Relaxed structures from a DFT study of the Ga vacancy at the As core of the Frank partial of vacancy type in GaAs (F-43m)

They can include metastable forms and reference structures, such as a clean host or a free molecule. Learned potentials proposed many of the starting structures, and made any amorphous part.

The defect in the dipole's cell (As308Ga307, charge +2, net moment 0.1 μB), relaxed in r2SCAN:
615
Lattice="21.3215 -21.2769 -1.8854 20.0624 21.2769 1.9412 0 0 16.0337" pbc="T T T"
Ga 10.256 -3.675 -0.063
Ga 23.984 -14.367 0.03
As 24.016 -11.896 0.05
Ga 26.352 -11.09 0.048
As 26.312 -8.617 0.048
Ga 7.861 -6.668 0.027
As 21.712 -5.313 0.044
As 14.835 -4.93 0.05
Ga 24.017 -4.558 0.041
Ga 17.187 -4.319 0.05
As 7.893 -4.203 0.015
Ga 3.344 -2.992 0.014
As 24.096 -2.12 0.03
Ga 29.521 -1.68 0.035
Ga 19.547 -1.163 0.048
Ga 26.356 -1.227 0.015
Ga 12.591 -0.679 0.033
As 3.472 -0.519 0.022
As 37.716 -0.329 0.038
As 19.108 -18.33 0.08
Ga 21.497 -17.579 0.079
As 21.61 -15.117 0.054
Ga 16.959 -14.096 0.064
As 17.018 -11.628 0.059
Ga 19.37 -10.949 0.056
Ga 12.442 -10.411 0.065
As 19.391 -8.495 0.053
As 12.451 -7.954 0.074
Ga 21.719 -7.762 0.05
Ga 28.523 -7.583 0.068
Ga 14.816 -7.376 0.051
As 33.112 -7.36 0.071
Ga 35.317 -6.192 0.063
As 28.506 -5.182 0.051
Ga 30.55 -3.857 0.056
As 35.297 -3.683 0.056
Ga 37.658 -2.818 0.051
As 17.225 -1.893 0.06
As 12.596 1.695 0.802
As 13.978 7.782 1.796
Ga 27.515 -14.418 1.905
Ga 16.266 8.633 1.899
As 16.344 11.075 1.946
As 18.653 14.338 1.949
As 21.041 17.557 1.947
As 25.136 -15.171 2.045
As 27.547 -11.864 2.04
As 29.788 -8.147 2.047
As 8.963 -7.579 2.04
Ga 11.314 -6.975 2.048
As 25.154 -5.335 2.048
As 11.315 -4.485 2.047
As 4.489 -3.865 2.022
Ga 6.872 -3.212 2.031
As 20.677 -2.015 2.043
As 27.714 -1.951 2.042
Ga 22.99 -1.255 2.039
Ga 16.055 -1.046 2.037
As 7.123 -0.718 2.031
As 34.07 -0.279 2.034
Ga 4.762 0.261 2.005
Ga 38.954 0.47 2.042
Ga 31.873 1.001 2.021
As 22.972 1.174 2.023
As 16.194 1.356 2.029
Ga 25.284 1.945 2.018
Ga 18.483 2.124 2.018
As 4.906 2.736 1.987
As 32.155 3.482 2.009
Ga 7.253 3.586 2.002
Ga 34.544 4.039 2.013
As 25.289 4.353 2.001
As 18.477 4.552 1.985
Ga 27.638 4.919 2.002
Ga 20.786 5.31 1.987
Ga 13.801 5.392 2.039
As 7.585 6.029 1.956
As 34.661 6.524 2
As 27.724 7.353 1.987
As 20.832 7.747 1.965
Ga 30.107 7.856 1.993
Ga 23.153 8.473 1.975
As 30.133 10.313 1.985
As 23.19 10.914 1.966
Ga 11.784 11.446 1.974
Ga 25.531 11.586 1.972
Ga 18.646 11.884 1.956
As 25.56 14.03 1.963
Ga 20.988 15.102 1.955
As 22.668 -18.414 2.092
Ga 17.944 -17.48 2.083
As 18.079 -15.002 2.067
Ga 20.446 -14.278 2.061
As 20.505 -11.814 2.06
As 13.561 -11.337 2.059
Ga 22.85 -11.062 2.051
Ga 15.916 -10.712 2.063
Ga 29.728 -10.621 2.079
As 22.857 -8.599 2.055
As 15.931 -8.255 2.061
Ga 25.169 -7.792 2.05
Ga 18.283 -7.619 2.058
Ga 31.901 -6.728 2.065
As 18.294 -5.176 2.055
Ga 20.614 -4.456 2.051
Ga 27.4 -4.381 2.055
As 31.888 -4.217 2.058
Ga 13.71 -4.076 2.051
Ga 34.067 -2.889 2.051
As 13.656 -1.645 2.052
As 9.79 9.899 2.104
As 11.317 5.094 2.239
As 12.606 1.701 3.291
As 10.539 7.565 3.272
Ga 12.821 8.41 3.822
Ga 14.969 2.208 3.934
As 17.394 7.82 3.917
As 17.514 17.624 3.944
Ga 19.88 18.407 3.948
As 19.966 20.88 3.935
Ga 26.328 -11.082 4.031
Ga 12.45 -10.397 4.047
As 12.456 -7.939 4.029
Ga 7.865 -6.656 4.048
Ga 3.344 -2.98 4.02
As 17.218 -1.879 4.028
Ga 29.52 -1.688 4.014
Ga 19.542 -1.154 4.029
As 3.478 -0.502 3.996
As 37.711 -0.335 4.044
Ga 1.151 0.393 3.985
As 30.532 0.499 4.03
Ga 35.364 0.535 4.03
As 26.388 1.147 4.037
As 19.522 1.279 4.048
Ga 21.834 2.02 4.021
As 8.491 2.617 3.984
As 35.621 3.061 4.022
Ga 3.732 3.633 3.969
As 28.73 4.113 4.027
As 21.885 4.454 3.998
Ga 31.121 4.478 4.026
As 15.073 4.602 3.964
Ga 24.201 5.186 4.017
Ga 17.365 5.393 3.978
As 31.217 6.935 4.003
Ga 33.585 7.479 4.008
As 24.265 7.615 3.98
Ga 26.61 8.266 3.97
Ga 19.71 8.599 3.96
As 26.649 10.699 3.971
As 12.98 10.824 3.969
As 19.763 11.043 3.966
Ga 29.025 11.238 3.986
Ga 15.206 11.848 3.96
Ga 22.088 11.791 3.971
As 22.123 14.244 3.963
As 15.181 14.311 3.952
Ga 24.474 14.946 3.971
Ga 17.497 15.162 3.954
As 19.107 -18.334 4.093
Ga 21.494 -17.581 4.095
As 21.596 -15.119 4.073
Ga 23.957 -14.359 4.05
Ga 16.962 -14.101 4.072
As 24 -11.892 4.06
As 17.023 -11.633 4.066
Ga 19.376 -10.951 4.068
As 26.312 -8.614 4.054
As 19.396 -8.497 4.064
Ga 21.725 -7.767 4.064
Ga 28.537 -7.604 4.06
Ga 14.817 -7.354 4.065
As 33.086 -7.398 4.064
Ga 35.295 -6.215 4.063
As 21.716 -5.317 4.058
As 28.51 -5.199 4.051
As 14.828 -4.903 4.068
Ga 24.023 -4.566 4.059
Ga 17.185 -4.306 4.053
As 7.899 -4.185 4.053
Ga 30.549 -3.866 4.062
As 35.286 -3.699 4.052
Ga 10.261 -3.646 4.149
Ga 37.648 -2.827 4.059
As 24.095 -2.127 4.051
Ga 26.354 -1.233 4.056
Ga 12.622 -0.66 4.076
Ga 8.229 0.112 4.122
Ga 10.871 3.435 4.079
As 10.321 -1.217 4.784
Ga 28.607 1.823 4.788
Ga 9.491 7.51 5.651
As 13.929 7.575 5.838
As 7.361 6.16 5.854
Ga 16.213 8.543 5.916
As 9.608 10.004 5.946
Ga 11.716 11.394 5.947
Ga 27.505 -14.331 6.014
As 8.982 -7.588 6.046
As 4.468 -3.865 6.027
Ga 6.828 -3.178 6.044
As 20.641 -2.019 6.047
Ga 22.96 -1.265 6.047
Ga 16.169 -0.989 6.038
As 34.128 -0.314 6.043
Ga 4.654 0.333 6.009
Ga 31.93 0.877 6.032
As 22.921 1.165 6.025
Ga 25.205 1.907 6.026
Ga 18.341 2.139 6.027
As 4.943 2.815 5.973
As 32.153 3.415 6.018
Ga 7.362 3.608 5.973
Ga 34.53 4.028 6.025
As 25.321 4.337 6.009
As 18.462 4.563 5.999
Ga 13.854 5.128 5.998
Ga 27.659 5.053 6.007
Ga 20.776 5.301 5.999
As 34.662 6.515 6.015
As 27.712 7.451 5.993
As 20.836 7.741 5.96
Ga 30.112 7.875 6
Ga 23.157 8.477 5.977
As 30.142 10.329 5.992
As 23.197 10.916 5.976
As 16.31 11.006 5.962
Ga 25.542 11.572 5.982
Ga 18.616 11.856 5.969
As 25.569 14.024 5.977
As 18.638 14.317 5.96
Ga 20.978 15.094 5.963
As 21.038 17.553 5.953
As 22.692 -18.407 6.1
Ga 17.943 -17.477 6.093
As 25.15 -15.159 6.058
As 18.08 -14.999 6.082
Ga 20.448 -14.276 6.081
As 20.514 -11.811 6.077
As 27.514 -11.821 6.059
As 13.552 -11.315 6.064
Ga 22.861 -11.061 6.075
Ga 15.915 -10.722 6.067
Ga 29.704 -10.63 6.067
As 22.869 -8.599 6.072
As 15.931 -8.27 6.058
As 29.789 -8.164 6.063
Ga 25.188 -7.803 6.074
Ga 18.28 -7.619 6.065
Ga 11.364 -7.095 6.058
Ga 31.897 -6.745 6.067
As 25.166 -5.346 6.067
As 18.286 -5.177 6.058
As 11.404 -4.662 6.056
Ga 20.606 -4.458 6.058
Ga 27.425 -4.424 6.079
As 31.888 -4.229 6.063
Ga 13.724 -3.963 6.06
Ga 34.079 -2.915 6.058
As 27.733 -1.982 6.06
As 13.813 -1.496 6.07
As 6.909 -0.647 6.055
Ga 38.959 0.465 6.051
As 15.99 1.419 6.051
As 12.051 3.485 6.201
As 10.363 -1.192 7.314
Ga 28.604 1.822 7.261
As 10.694 6.874 7.662
Ga 8.316 0.196 7.927
As 17.417 7.801 7.923
Ga 12.803 8.24 7.864
As 12.895 10.705 7.939
Ga 15.131 11.792 7.949
As 19.987 20.882 7.945
Ga 7.87 -6.656 8.041
As 14.833 -4.93 8.039
As 7.911 -4.188 8.024
Ga 10.268 -3.625 7.957
Ga 3.352 -2.965 8.029
Ga 29.517 -1.698 8.046
Ga 26.354 -1.241 8.045
As 3.49 -0.481 8.037
Ga 1.158 0.399 8.02
As 30.526 0.493 8.03
As 26.388 1.143 8.021
As 19.528 1.279 8.006
Ga 21.836 2.022 8.024
As 8.573 2.802 7.987
As 35.622 3.058 8.029
Ga 3.769 3.641 7.982
As 28.727 4.119 7.995
Ga 10.688 4.354 8.021
As 15.087 4.55 8.03
As 21.884 4.456 8.008
Ga 31.12 4.478 8.005
Ga 24.199 5.188 7.993
Ga 17.365 5.372 8.021
As 31.216 6.936 8.003
Ga 33.581 7.494 8.011
As 24.261 7.617 7.986
Ga 26.607 8.262 8.012
Ga 19.724 8.592 7.954
As 26.649 10.694 7.996
As 19.762 11.037 7.971
Ga 29.022 11.234 7.996
Ga 22.087 11.79 7.977
As 22.118 14.243 7.969
As 15.152 14.274 7.953
Ga 24.467 14.945 7.974
Ga 17.475 15.145 7.958
As 17.507 17.614 7.95
Ga 19.879 18.406 7.955
As 19.115 -18.328 8.097
Ga 21.506 -17.576 8.1
As 21.619 -15.114 8.087
Ga 23.992 -14.357 8.088
Ga 16.962 -14.094 8.084
As 24.02 -11.892 8.09
As 17.023 -11.626 8.076
Ga 26.354 -11.087 8.102
Ga 19.378 -10.946 8.079
Ga 12.443 -10.408 8.079
As 26.333 -8.623 8.089
As 19.396 -8.492 8.072
As 12.453 -7.95 8.086
Ga 21.727 -7.764 8.075
Ga 28.584 -7.666 8.12
Ga 14.817 -7.372 8.052
As 33.085 -7.418 8.064
Ga 35.29 -6.225 8.072
As 21.715 -5.313 8.065
As 28.541 -5.245 8.089
Ga 24.024 -4.565 8.068
Ga 17.181 -4.303 8.058
Ga 30.556 -3.875 8.074
As 35.285 -3.706 8.067
Ga 37.646 -2.832 8.067
As 24.09 -2.126 8.052
As 17.212 -1.875 8.064
Ga 19.535 -1.155 8.057
Ga 12.675 -0.584 8.078
As 37.71 -0.339 8.057
Ga 35.365 0.532 8.053
Ga 14.91 2.149 8.176
As 12.558 1.745 8.865
Ga 9.456 7.531 9.662
As 7.372 6.14 9.91
As 14.074 7.695 9.868
Ga 16.326 8.616 9.927
As 9.599 9.986 9.931
Ga 11.719 11.369 9.942
As 4.502 -3.854 10.028
Ga 6.885 -3.194 10.023
As 13.687 -1.716 10.05
As 7.158 -0.685 9.998
As 34.069 -0.284 10.049
Ga 4.804 0.297 10.014
Ga 31.871 0.995 10.037
As 22.964 1.179 10.034
Ga 25.278 1.948 10.03
Ga 18.499 2.117 10.039
As 4.967 2.796 10.001
As 32.154 3.477 10.024
Ga 7.37 3.569 9.983
Ga 34.542 4.038 10.029
As 25.283 4.356 10.016
As 18.487 4.546 10.025
Ga 27.634 4.919 10.018
Ga 13.984 5.297 10.048
Ga 20.79 5.31 10.016
As 34.663 6.523 10.017
As 27.723 7.352 10.002
As 20.834 7.747 9.971
Ga 30.106 7.855 10.008
Ga 23.154 8.476 9.986
As 30.135 10.311 10.001
As 23.198 10.917 9.982
As 16.318 11.055 9.955
Ga 25.538 11.592 9.988
Ga 18.626 11.881 9.968
As 25.57 14.037 9.978
As 18.646 14.335 9.964
Ga 20.986 15.106 9.97
As 21.046 17.564 9.963
As 22.691 -18.411 10.106
Ga 17.946 -17.477 10.098
As 25.185 -15.178 10.095
As 18.083 -14.999 10.088
Ga 27.569 -14.398 10.091
Ga 20.454 -14.276 10.091
As 27.558 -11.882 10.123
As 20.514 -11.811 10.086
As 13.56 -11.337 10.072
Ga 22.863 -11.061 10.095
Ga 29.795 -10.794 10.129
Ga 15.914 -10.709 10.076
As 22.87 -8.6 10.083
As 15.927 -8.252 10.07
As 29.844 -8.277 10.137
Ga 25.19 -7.803 10.093
As 8.964 -7.584 10.052
Ga 18.278 -7.612 10.071
Ga 11.312 -6.976 10.06
Ga 31.906 -6.762 10.075
As 25.166 -5.346 10.076
As 18.285 -5.169 10.065
As 11.32 -4.491 10.056
Ga 20.606 -4.45 10.064
Ga 27.429 -4.433 10.086
As 31.894 -4.241 10.07
Ga 13.726 -4.114 10.057
Ga 34.067 -2.898 10.063
As 20.664 -2.009 10.055
As 27.717 -1.99 10.062
Ga 22.978 -1.251 10.053
Ga 16.059 -1.049 10.067
Ga 38.955 0.472 10.054
As 16.225 1.349 10.052
As 11.58 4.737 10.376
As 12.737 1.499 11.386
As 10.869 6.831 11.502
Ga 12.883 8.311 11.86
As 19.966 20.881 11.949
As 12.454 -7.947 12.041
Ga 3.349 -2.98 12.022
Ga 29.523 -1.701 12.034
As 3.486 -0.503 11.984
Ga 1.16 0.396 11.993
As 30.532 0.49 12.046
Ga 35.366 0.536 12.044
As 26.386 1.146 12.044
Ga 21.842 2.022 12.042
Ga 15.03 2.162 11.99
As 8.536 2.54 12.002
As 35.623 3.063 12.037
Ga 3.768 3.623 12.004
As 28.729 4.111 12.04
As 21.886 4.456 12.026
Ga 31.12 4.477 12.039
Ga 24.201 5.188 12.036
Ga 17.375 5.377 12.032
As 31.214 6.934 12.018
Ga 33.583 7.479 12.022
As 24.262 7.617 11.994
As 17.432 7.809 11.951
Ga 26.608 8.265 11.984
Ga 19.736 8.596 11.977
As 26.649 10.697 11.986
As 12.891 10.76 11.966
As 19.763 11.043 11.972
Ga 29.025 11.234 12
Ga 15.14 11.804 11.957
Ga 22.089 11.795 11.981
As 22.127 14.249 11.975
As 15.158 14.282 11.962
Ga 24.48 14.953 11.982
Ga 17.48 15.148 11.965
As 17.508 17.615 11.958
Ga 19.876 18.405 11.961
As 19.113 -18.329 12.105
Ga 21.503 -17.582 12.109
As 21.619 -15.12 12.094
Ga 23.996 -14.371 12.104
Ga 16.958 -14.098 12.087
As 24.028 -11.901 12.099
As 17.017 -11.629 12.081
Ga 26.367 -11.101 12.13
Ga 19.37 -10.947 12.084
Ga 12.447 -10.402 12.06
As 26.338 -8.632 12.101
As 19.389 -8.493 12.076
Ga 21.718 -7.761 12.078
Ga 28.592 -7.677 12.134
Ga 14.818 -7.37 12.084
As 33.108 -7.321 12.091
Ga 7.86 -6.665 12.055
Ga 35.321 -6.178 12.079
As 21.709 -5.312 12.069
As 28.546 -5.252 12.095
As 14.832 -4.928 12.086
Ga 24.015 -4.559 12.07
Ga 17.182 -4.312 12.074
As 7.892 -4.198 12.051
Ga 30.56 -3.879 12.078
As 35.297 -3.676 12.068
Ga 37.658 -2.815 12.073
As 24.088 -2.121 12.06
As 17.221 -1.886 12.056
Ga 19.542 -1.157 12.053
Ga 26.351 -1.235 12.058
Ga 12.666 -0.806 12.102
As 37.716 -0.327 12.059
Ga 8.223 0.054 12.119
As 19.535 1.276 12.071
Ga 10.991 3.078 12.109
As 15.083 4.558 12.069
Ga 10.257 -3.68 12.161
As 10.325 -1.262 12.795
Ga 28.606 1.82 12.798
Ga 9.971 6.275 13.735
As 7.471 5.923 13.927
As 14.022 7.668 13.9
Ga 16.289 8.588 13.949
As 4.454 -3.884 14.037
Ga 6.816 -3.222 14.049
As 6.883 -0.709 14.044
Ga 4.627 0.275 14.025
Ga 31.932 0.881 14.045
As 22.926 1.166 14.045
Ga 25.209 1.909 14.037
As 4.931 2.735 14.009
As 32.153 3.418 14.032
Ga 7.346 3.453 14.003
Ga 34.529 4.03 14.039
As 25.326 4.338 14.023
As 18.463 4.557 14.048
Ga 27.662 5.054 14.021
Ga 13.834 5.258 14.043
Ga 20.78 5.302 14.031
As 34.659 6.516 14.029
As 27.709 7.451 14.009
As 20.842 7.741 13.988
Ga 30.109 7.874 14.016
Ga 23.161 8.475 13.998
As 30.139 10.327 14.009
As 23.193 10.914 13.989
As 16.316 11.041 13.962
Ga 11.795 11.516 14.002
Ga 25.538 11.568 13.996
Ga 18.623 11.873 13.97
As 25.563 14.018 13.989
As 18.645 14.33 13.97
Ga 20.984 15.1 13.974
As 21.043 17.558 13.965
As 22.685 -18.415 14.114
Ga 17.943 -17.477 14.106
As 25.224 -15.184 14.08
As 18.076 -14.998 14.093
Ga 20.443 -14.278 14.089
As 27.588 -11.924 14.113
As 20.507 -11.812 14.087
As 13.548 -11.316 14.081
Ga 22.852 -11.059 14.088
Ga 15.91 -10.723 14.087
As 22.859 -8.596 14.08
As 15.927 -8.272 14.084
Ga 25.173 -7.79 14.083
As 8.974 -7.593 14.061
Ga 18.276 -7.622 14.082
Ga 11.361 -7.118 14.073
Ga 31.903 -6.73 14.112
As 25.159 -5.334 14.072
As 18.284 -5.182 14.077
As 11.404 -4.691 14.071
Ga 20.603 -4.459 14.074
Ga 27.415 -4.401 14.068
As 31.893 -4.214 14.089
Ga 13.731 -4.016 14.091
Ga 34.086 -2.904 14.079
As 20.645 -2.021 14.066
As 27.735 -1.967 14.054
As 13.826 -1.559 14.115
Ga 22.962 -1.262 14.062
Ga 16.177 -1.018 14.079
As 34.132 -0.307 14.059
Ga 38.966 0.471 14.064
As 16.028 1.394 14.093
Ga 18.373 2.131 14.06
As 11.491 4.362 14.144
As 9.8 10.045 14.107
Ga 27.671 -14.479 14.15
Ga 29.789 -10.755 14.195
As 29.837 -8.221 14.178
As 10.304 -1.252 15.321
Ga 28.606 1.829 15.272
As 10.36 8.002 15.385
Ga 12.768 8.478 15.786
Ga 8.22 0.075 15.969
Ga 1.154 0.393 16.036
As 30.53 0.508 16.045
As 26.39 1.153 16.034
As 19.539 1.27 16.039
Ga 21.846 2.018 16.05
As 35.622 3.061 16.044
Ga 3.76 3.622 16.007
As 28.729 4.124 16.011
As 21.896 4.452 16.028
Ga 31.122 4.48 16.021
Ga 24.209 5.185 16.011
Ga 17.316 5.387 16.037
As 31.215 6.937 16.02
Ga 33.579 7.494 16.027
As 24.262 7.614 16.008
As 17.424 7.814 15.964
Ga 26.607 8.26 16.031
Ga 19.731 8.594 15.984
As 26.643 10.692 16.012
As 12.999 10.88 15.984
As 19.757 11.039 15.98
Ga 29.017 11.23 16.012
Ga 22.082 11.785 15.99
Ga 15.218 11.881 15.974
As 22.112 14.236 15.983
As 15.19 14.34 15.972
Ga 24.459 14.932 15.987
Ga 17.507 15.178 15.975
As 17.524 17.638 15.966
Ga 19.893 18.417 15.969
As 19.995 20.888 15.956
Ga 35.368 0.537 16.071
As 8.467 2.581 16.077
As 14.988 4.604 16.078
Ga 14.958 2.209 16.167
Ga 10.816 3.451 16.311
